Computed values

Within harmonic transition-state theory on r²SCAN+rVV10//rev-vdW-DF2, the dissociation of adsorbed (CH₃)₃CNH₂ into adsorbed CH₃C(CH₂)(CH₃)NH₂ and H on Mo(110) (remark: the same calculation in rev-vdW-DF2 missed its lab check on barriers) is found to have a 200 °C forward rate constant, log10(k/s⁻¹) of 6.7, a 300 °C forward rate constant, log10(k/s⁻¹) of 7.7, a 400 °C forward rate constant, log10(k/s⁻¹) of 8.3, a log₁₀(k_−1/s⁻¹), reverse step, per site with θ = 1 for each reacting adsorbate, T = 300 °C of 1.8 and a log10 of the fraction of gas-phase collisions with the surface that lead to reaction at 300 °C of 0.0.
Within HSE06 on r²SCAN geometries, an O atom (bonded to 2 Ga and 1 Zn at 1.83 to 1.96 Å) in amorphous Ga-Zn oxide (Ga:Zn = 5:1) (defect-free, quenched sample 2) (remark: such values missed their lab check; a learned potential made the glass) is found to have an oxygen-17 quadrupolar coupling C_Q of 5.25 MHz.
atomic H adsorbed on amorphous Si2N2O with 1.7 NH2, 3.4 OH and 3.4 NH per nm² (coverage 0.85 per nm²) was studied in r²SCAN+rVV10 (remark: one small patch, and a learned potential made the glass; the surface is metastable, as it has a lower form), where its shortest nonbonded H···N distance between adsorbate H and surface N equals 2.22 Å.
Within r2SCAN meta-GGA, F at the coincidence boundary between Rh (111) and Ti (0001) (one solute atom per 1.00 nm², matched at 16:13 surface cells, rotated by 13.9°, Ti strained by 1.6% and 1.6%) (remark: not checked against measurements; an idealized interface, with no sites tried inside the Ti; a lower structure may exist) is found to have a solute binding energy at the most stable site relative to a substitutional site in bulk Rh, negative if bound of -4.48 eV.